{"formula": "W2SiGe", "sg": "Cmmm", "xc": "PET-OMat-S (machine-learned potential)", "Hill-averaged shear modulus GH [GPa]": 50.43, "Hill-averaged Young's modulus [GPa]": 139.4, "ν_VRH": 0.382, "vL (polycrystal) [km s⁻¹]": 4.552, "transverse elastic wave velocity in the polycrystal [km s⁻¹]": 1.989, "θD from the mean sound velocity [K]": 269.6}
{"formula": "ZrZnGa", "sg": "F-43m", "xc": "PET-OMat-S (machine-learned potential)", "Hill-averaged shear modulus GH [GPa]": 40.48, "Hill-averaged Young's modulus [GPa]": 107.2, "elastic stiffness c11 [GPa]": 151.5, "elastic stiffness c12 [GPa]": 76.47, "elastic stiffness c44 [GPa]": 42.59, "ν_VRH": 0.324}
{"formula": "HgPbSn2Te4", "sg": "P2/m", "xc": "GGA-PBEsol", "Hill-averaged shear modulus GH [GPa]": 14.06, "Hill-averaged Young's modulus [GPa]": 38.38, "ν_VRH": 0.365, "vL (polycrystal) [km s⁻¹]": 2.903, "transverse elastic wave velocity in the polycrystal [km s⁻¹]": 1.339, "θD from the mean sound velocity [K]": 143.6}
{"formula": "InGaAl2Sb4", "sg": "P3m1", "xc": "PET-MAD-S 1.6 (machine-learned potential)", "Hill-averaged shear modulus GH [GPa]": 25.76, "Hill-averaged Young's modulus [GPa]": 65.59, "elastic stiffness c11 [GPa]": 86.04, "elastic stiffness c12 [GPa]": 33.08, "elastic stiffness c13 [GPa]": 23.84, "elastic stiffness c33 [GPa]": 100.2}
{"formula": "BaAgSn3", "sg": "I4mm", "xc": "PET-OMat-S (machine-learned potential)", "Hill-averaged shear modulus GH [GPa]": 13.67, "Hill-averaged Young's modulus [GPa]": 37.06, "elastic stiffness c11 [GPa]": 55.70, "elastic stiffness c12 [GPa]": 44.95, "elastic stiffness c13 [GPa]": 29.68, "elastic stiffness c33 [GPa]": 64.67}
{"formula": "In2Ga4PAs5", "sg": "Pmm2", "xc": "PET-MAD-S 1.6 (machine-learned potential)", "Hill-averaged shear modulus GH [GPa]": 35.95, "Hill-averaged Young's modulus [GPa]": 90.27, "ν_VRH": 0.255, "calculated Vickers hardness (empirical relation) [GPa]": 5.429, "vL (polycrystal) [km s⁻¹]": 4.571, "transverse elastic wave velocity in the polycrystal [km s⁻¹]": 2.620}
{"formula": "AgInSnTe2Se2", "sg": "P1", "xc": "MACE-MPA-0+D3(BJ) (machine-learned potential)", "Hill-averaged shear modulus GH [GPa]": 12.88, "Hill-averaged Young's modulus [GPa]": 33.88, "highest phonon frequency at q = 0 for the cell used in the calculation [cm^-1]": 208.0, "enthalpy of mixing ΔH_mix from the I-4 end members AgInSnTe4 and AgInSnSe4 [meV/atom]": 2.161, "ν_VRH": 0.315, "vL (polycrystal) [km s⁻¹]": 2.850}
{"formula": "TaTiMo10", "sg": "C2/m", "xc": "EAM (force field)", "Hill-averaged shear modulus GH [GPa]": 111.3, "Hill-averaged Young's modulus [GPa]": 289.4, "highest phonon frequency at q = 0 for the cell used in the calculation [cm^-1]": 298.3, "enthalpy of mixing ΔH_mix from the Cmmm end members TiMo5 and TaMo5 [meV/atom]": -3.204, "ν_VRH": 0.300, "vL (polycrystal) [km s⁻¹]": 6.140}
{"formula": "Mn2Al2Ge", "sg": "P-3m1", "xc": "HSE", "remark": "doubtful", "Hill-averaged shear modulus GH [GPa]": 25.02, "Hill-averaged Young's modulus [GPa]": 63.65, "elastic stiffness c11 [GPa]": 100.5, "elastic stiffness c12 [GPa]": 43.56, "elastic stiffness c13 [GPa]": 1.74, "elastic stiffness c33 [GPa]": 124.3}
{"formula": "CaTi2Ga4", "sg": "I4/mmm", "xc": "GGA-PBEsol", "Hill-averaged shear modulus GH [GPa]": 54.13, "Hill-averaged Young's modulus [GPa]": 135.2, "elastic stiffness c11 [GPa]": 150.8, "elastic stiffness c12 [GPa]": 70.02, "elastic stiffness c13 [GPa]": 65.74, "elastic stiffness c33 [GPa]": 111.7}
{"formula": "Mg3Cd5S5Te3", "sg": "P3m1", "xc": "PET-OMat-S (machine-learned potential)", "Hill-averaged shear modulus GH [GPa]": 13.89, "Hill-averaged Young's modulus [GPa]": 37.69, "elastic stiffness c11 [GPa]": 63.41, "elastic stiffness c12 [GPa]": 35.39, "elastic stiffness c13 [GPa]": 31.82, "elastic stiffness c33 [GPa]": 70.54}
{"formula": "Cd3SbClI2", "sg": "Pm", "xc": "MACE-MPA-0 (machine-learned potential)", "Hill-averaged shear modulus GH [GPa]": 5.36, "Hill-averaged Young's modulus [GPa]": 14.17, "ν_VRH": 0.321, "vL (polycrystal) [km s⁻¹]": 2.156, "transverse elastic wave velocity in the polycrystal [km s⁻¹]": 1.106, "θD from the mean sound velocity [K]": 107.4}
{"formula": "PtAgCu", "sg": "P3m1", "xc": "SevenNet-l3i5 (machine-learned potential)", "Hill-averaged shear modulus GH [GPa]": 45.71, "Hill-averaged Young's modulus [GPa]": 126.0, "elastic stiffness c11 [GPa]": 282.2, "elastic stiffness c12 [GPa]": 157.1, "elastic stiffness c13 [GPa]": 109.9, "elastic stiffness c33 [GPa]": 245.8}
{"formula": "HfZrWC2", "sg": "R3m", "xc": "SevenNet-0 (machine-learned potential)", "Hill-averaged shear modulus GH [GPa]": 82.39, "Hill-averaged Young's modulus [GPa]": 221.7, "elastic stiffness c11 [GPa]": 355.4, "elastic stiffness c12 [GPa]": 162.3, "elastic stiffness c13 [GPa]": 190.1, "elastic stiffness c33 [GPa]": 357.1}
{"formula": "BeO", "sg": "P42/mnm", "xc": "GGA-PBEsol", "Hill-averaged shear modulus GH [GPa]": 128.4, "Hill-averaged Young's modulus [GPa]": 318.5, "elastic stiffness c11 [GPa]": 330.6, "elastic stiffness c12 [GPa]": 135.3, "elastic stiffness c13 [GPa]": 115.3, "experiment": "BeO (P63mc): shear modulus = 145 GPa (ceramic, sample density 2.84 g/cm3, not fully dense), Young's modulus = 300 GPa (ceramic of density 2.80)"}
{"formula": "Cs2N3I", "sg": "P4/mbm", "xc": "GGA-PBEsol", "Hill-averaged shear modulus GH [GPa]": 8.43, "Hill-averaged Young's modulus [GPa]": 21.30, "elastic stiffness c11 [GPa]": 27.04, "elastic stiffness c12 [GPa]": 10.45, "elastic stiffness c13 [GPa]": 9.12}
{"formula": "Sr2PtH4", "sg": "I4/mmm", "xc": "SevenNet-l3i5 (machine-learned potential)", "Hill-averaged shear modulus GH [GPa]": 19.56, "Hill-averaged Young's modulus [GPa]": 49.40, "elastic stiffness c11 [GPa]": 69.28, "elastic stiffness c12 [GPa]": 24.72, "elastic stiffness c13 [GPa]": 15.05, "elastic stiffness c33 [GPa]": 65.15}
{"formula": "ZrPd2Au", "sg": "I4/mmm", "xc": "MACE-MPA-0 (machine-learned potential)", "Hill-averaged shear modulus GH [GPa]": 73.75, "Hill-averaged Young's modulus [GPa]": 194.7, "elastic stiffness c11 [GPa]": 237.9, "elastic stiffness c12 [GPa]": 148.1, "elastic stiffness c13 [GPa]": 148.8, "elastic stiffness c33 [GPa]": 254.5}
{"formula": "Rh4Cu", "sg": "I4/m", "xc": "PET-OMat-S (machine-learned potential)", "Hill-averaged shear modulus GH [GPa]": 108.1, "Hill-averaged Young's modulus [GPa]": 278.7, "elastic stiffness c11 [GPa]": 334.8, "elastic stiffness c12 [GPa]": 155.9, "elastic stiffness c13 [GPa]": 170.8, "elastic stiffness c33 [GPa]": 319.2}
{"formula": "Cs4OBrI", "sg": "I4mm", "xc": "MACE-MPA-0 (machine-learned potential)", "Hill-averaged shear modulus GH [GPa]": 4.24, "Hill-averaged Young's modulus [GPa]": 10.97, "elastic stiffness c11 [GPa]": 24.69, "elastic stiffness c12 [GPa]": 4.05, "elastic stiffness c13 [GPa]": 2.98, "elastic stiffness c33 [GPa]": 13.50}
{"formula": "ScZnGaIn", "sg": "Pmmm", "xc": "MACE-MPA-0 (machine-learned potential)", "Hill-averaged shear modulus GH [GPa]": 40.85, "Hill-averaged Young's modulus [GPa]": 102.7, "ν_VRH": 0.257, "vL (polycrystal) [km s⁻¹]": 4.391, "transverse elastic wave velocity in the polycrystal [km s⁻¹]": 2.511, "θD from the mean sound velocity [K]": 311.9}
{"formula": "K2NaLiZn2S4", "sg": "C222", "xc": "PET-OMAD-S (machine-learned potential)", "Hill-averaged shear modulus GH [GPa]": 13.98, "Hill-averaged Young's modulus [GPa]": 36.08, "ν_VRH": 0.290, "vL (polycrystal) [km s⁻¹]": 4.061, "transverse elastic wave velocity in the polycrystal [km s⁻¹]": 2.207, "θD from the mean sound velocity [K]": 264.7}
{"formula": "sodium zinc antimonide", "sg": "P-6m2", "xc": "PET-MAD-S 1.6 (machine-learned potential)", "Hill-averaged shear modulus GH [GPa]": 15.11, "Hill-averaged Young's modulus [GPa]": 39.21, "elastic stiffness c11 [GPa]": 102.5, "elastic stiffness c12 [GPa]": 35.83, "elastic stiffness c13 [GPa]": 3.65, "elastic stiffness c33 [GPa]": 40.96}
{"formula": "HfZrTi2N4", "sg": "I4/mmm", "xc": "PET-OMAD-S (machine-learned potential)", "Hill-averaged shear modulus GH [GPa]": 153.5, "Hill-averaged Young's modulus [GPa]": 386.5, "elastic stiffness c11 [GPa]": 573.1, "elastic stiffness c12 [GPa]": 116.3, "elastic stiffness c13 [GPa]": 111.7, "elastic stiffness c33 [GPa]": 581.1}
{"formula": "Ba2PbSrO4", "sg": "P4/mmm", "xc": "LDA", "Hill-averaged shear modulus GH [GPa]": 51.89, "Hill-averaged Young's modulus [GPa]": 133.1, "highest phonon frequency at q = 0 for the cell used in the calculation [cm^-1]": 309.0, "ν_VRH": 0.282, "vL (polycrystal) [km s⁻¹]": 4.892, "transverse elastic wave velocity in the polycrystal [km s⁻¹]": 2.695}
{"formula": "Ta2CdCl6", "sg": "C2/m", "xc": "r2SCAN+D3(BJ)", "Hill-averaged shear modulus GH [GPa]": 11.58, "Hill-averaged Young's modulus [GPa]": 30.03, "ν_VRH": 0.296}
{"formula": "CaAsN", "sg": "P21/m", "xc": "rev-vdW-DF2", "Hill-averaged shear modulus GH [GPa]": 34.06, "Hill-averaged Young's modulus [GPa]": 86.44, "ν_VRH": 0.269, "vL (polycrystal) [km s⁻¹]": 5.303, "transverse elastic wave velocity in the polycrystal [km s⁻¹]": 2.981, "θD from the mean sound velocity [K]": 372.5}
{"formula": "Na2ZnSnSe3S", "sg": "Cm", "xc": "PET-OMat-S (machine-learned potential)", "Hill-averaged shear modulus GH [GPa]": 7.05, "Hill-averaged Young's modulus [GPa]": 19.69, "highest phonon frequency at q = 0 for the cell used in the calculation [cm^-1]": 300.4, "enthalpy of mixing ΔH_mix from the I-42m end members Na2ZnSnS4 and Na2ZnSnSe4 [meV/atom]": 2.257, "ν_VRH": 0.396, "vL (polycrystal) [km s⁻¹]": 3.361}
{"formula": "Ba3SrO8", "sg": "Imm2", "xc": "HSE", "Hill-averaged shear modulus GH [GPa]": 14.82, "Hill-averaged Young's modulus [GPa]": 40.70, "highest phonon frequency at q = 0 for the cell used in the calculation [cm^-1]": 952.3, "ν_VRH": 0.373, "vL (polycrystal) [km s⁻¹]": 4.114, "transverse elastic wave velocity in the polycrystal [km s⁻¹]": 1.850}
{"formula": "YCuIn", "sg": "C2/m", "xc": "MACE-MPA-0 (machine-learned potential)", "Hill-averaged shear modulus GH [GPa]": 28.01, "Hill-averaged Young's modulus [GPa]": 73.55, "ν_VRH": 0.313, "vL (polycrystal) [km s⁻¹]": 3.892, "transverse elastic wave velocity in the polycrystal [km s⁻¹]": 2.031, "θD from the mean sound velocity [K]": 242.2}
{"formula": "HfVTi2N4", "sg": "Pmm2", "xc": "PET-MAD-S 1.6 (machine-learned potential)", "Hill-averaged shear modulus GH [GPa]": 183.4, "Hill-averaged Young's modulus [GPa]": 446.2, "ν_VRH": 0.216, "vL (polycrystal) [km s⁻¹]": 7.915, "transverse elastic wave velocity in the polycrystal [km s⁻¹]": 4.763, "θD from the mean sound velocity [K]": 733.2}
{"formula": "CaHf2Ir2", "sg": "I4/mmm", "xc": "MACE-MPA-0 (machine-learned potential)", "Hill-averaged shear modulus GH [GPa]": 28.78, "Hill-averaged Young's modulus [GPa]": 79.43, "elastic stiffness c11 [GPa]": 157.4, "elastic stiffness c12 [GPa]": 89.66, "elastic stiffness c13 [GPa]": 89.07, "elastic stiffness c33 [GPa]": 143.3}